First-principles data

Compound  Symmetry  Theory  Mean longitudinal optical phonon energy [meV]
Ba1 S1 Se1  Cmcm  r²SCAN+rVV10 and r²SCAN  22
Al1 B4 Bi1 Ga2 O12  C2  r²SCAN  64
scandium tin niobium oxide (ScSnNbO6)  P42nm  r²SCAN  84
Mo3 Se6 Te2 W1  P3m1  r²SCAN+rVV10 and r²SCAN  32
calcium magnesium bismuth phosphide (CaMg2BiP)  P3m1  r²SCAN+rVV10 and r²SCAN  33
K2AgBi intermetallic  Cmcm  r²SCAN+rVV10 and r²SCAN  13
zinc indium sulfide (Zn2In2S5)  P63mc  r²SCAN+rVV10 and r²SCAN  33
TeO2  P-1  r²SCAN+rVV10 and r²SCAN  60
SbTeI (antimony telluroiodide)  C2/m  r²SCAN+rVV10 and r²SCAN  13
zinc-blende ZnS  F-43m  r²SCAN  42
rock-salt magnesium selenide  -  r²SCAN  39